{"formula": "B20 NiSi", "sg": "P213", "xc": "DFT (r2SCAN)", "ΔEf [eV atom⁻¹]": -0.37, "experiment": "NiSi (Pnma): formation enthalpy -89.6 kJ/mol (298 K)"}
{"formula": "Ca2CdAs2 (calcium cadmium arsenide)", "sg": "Cm", "case": "(010) surface", "xc": "r2SCAN+rVV10", "specific surface energy [J/m²]": 1.13}